Simulation summary

monoclinic stannous chloride (C2/m), neutral Cl monovacancy (site 2 of 3), 27-atom supercell, Cl-rich conditions by MACE-MPA-0 (machine-learned potential) (remark: doubtful: it includes the strain energy of another functional's geometry) => formation energy 2.55 eV
cubic UAuCu$_4$ (F$\bar{4}$3m), neutral antisite U on the Au sublattice, relative to the pure elements, supercell of 24 atoms by DFT-LDA (remark: not the ground state; doubtful) => formation energy 0.78 eV
monoclinic SnSi$_3$ (Cm), neutral Sn monovacancy, 40-atom supercell, Sn-rich conditions by DFT (PBEsol) => formation energy 1.82 eV
hexagonal ScCuIn (P6$_3$/mmc), neutral Cu monovacancy, relative to the pure elements, supercell of 36 atoms by BEEF-vdW (remark: doubtful: it includes the strain energy of another functional's geometry) => formation energy 0.91 eV
TaNb7N5 (Amm2), neutral Nb vacancy (site 3 of 4), 26-atom cell, from the pure elements by hybrid DFT (HSE06) (remark: doubtful: it includes the strain energy of another functional's geometry) => formation energy 2.28 eV
trigonal Hf$_3$ZrN$_2$ (P$\bar{3}$m1), neutral interstitial N, relative to the pure elements, supercell of 36 atoms by r2SCAN+SOC (remark: doubtful: it includes the strain energy of another functional's geometry) => formation energy -3.57 eV
orthorhombic HfCrAl$_4$ (Pmma), neutral Cr monovacancy, relative to the pure elements, supercell of 24 atoms by DFT (PBEsol) => formation energy -0.13 eV
hexagonal Ga$_4$Se$_3$S (P$\bar{6}$m2), neutral Se monovacancy (site 1 of 3), relative to the pure elements, supercell of 48 atoms by HSE06+D3(BJ) (remark: doubtful: it includes the strain energy of another functional's geometry) => formation energy 3.31 eV
Pt$_3$TeS$_4$Se, neutral antisite Te on the Se sublattice in a sheet, relative to the pure elements, supercell of 36 atoms by rev-vdW-DF2 (remark: doubtful: it includes the strain energy of another functional's geometry) => formation energy 0.45 eV
tetragonal Sr$_2$MgIr$_4$Ge$_3$ (P$\bar{4}$m2), neutral H interstitial, relative to the pure elements, supercell of 30 atoms by PET-OMAD-S (machine-learned potential) => formation energy -0.25 eV
orthorhombic Sc$_5$Sb$_4$Se (Immm), neutral interstitial Sb, relative to the pure elements, supercell of 30 atoms by DFT (PBEsol) => formation energy 3.21 eV
SrNiGe2 (P2/m), neutral Ni-on-Ge antisite (site 2 of 3), 32-atom cell, from the pure elements by r2SCAN+rVV10 => formation energy 0.94 eV
tetragonal TaWMo$_5$ (I4mm), neutral Mo monovacancy (site 4 of 5), relative to the pure elements, supercell of 35 atoms by hybrid DFT (HSE06) (remark: doubtful: it includes the strain energy of another functional's geometry) => formation energy 4.67 eV
cubic FeSeS (P2$_1$3), neutral Se monovacancy, relative to the pure elements, supercell of 24 atoms by AM05 (remark: doubtful: it includes the strain energy of another functional's geometry) => formation energy 4.04 eV
monoclinic MnBiS$_2$Br (C2/m), neutral Mn monovacancy (next to 4 Br and 2 S), relative to the pure elements, supercell of 30 atoms by PET-OMat-S (machine-learned potential) (remark: not the ground state) => formation energy 1.44 eV
tetragonal RhPtNi$_2$Ge$_2$ (P4mm), neutral Rh monovacancy, relative to the pure elements, supercell of 24 atoms by SCAN+rVV10 (remark: doubtful: it includes the strain energy of another functional's geometry) => formation energy 1.02 eV